Calculated properties

| Compound | Symmetry | System | Theory | Hole mass mh at the G_0W_0 level (min. over directions) [m0] | G₀W₀ quasiparticle hole mass in the direction of largest mass [m0] | Assured valence-band density of states effective mass in the G0W0 approximation [m0] | Hole complexity factor (G0W0) | Assured p-type complexity factor calculated with G0W0 |
|---|---|---|---|---|---|---|---|---|
| MgCa3Ge2Te2O14 | C2/m | start: r²SCAN, carriers: holes | G0W0@r²SCAN | 1.01 | 5.20 | 2.50 | 2.2 | 2.1 |